Simulation summary

Calculations on the arsenic-calcium pair (AsN–CaGa) in wurtzite GaN (charge +2, spin 1/2, about C1 symmetry, nucleus: Ga with 3 N at 1.90 to 1.94 Å and 1 As at 2.38 Å, 2.38 Å from the atom with the most spin) with DD-PBE0 on HSE06 geometries yield a quadrupole coupling eQVzz/h of ⁶⁹Ga of 33.0 MHz and a net spin on the atom (in its Voronoi cell) of 0.042 electrons.